Simulation summary

| Formula | System | Functional | Remark | Stable charge state q for EF anywhere in the Si0.75Ge0.25 band gap [e] |
|---|---|---|---|---|
| Ge dangling bond (backed by three Si) with N in place of the Ge near the interface of SiO2 on relaxed Si0.75Ge0.25(001) | 0.6 angstroms inside the Si0.75Ge0.25 from interface 2 | TASK | one site in one model; shallow levels aren't counted | 0.00 |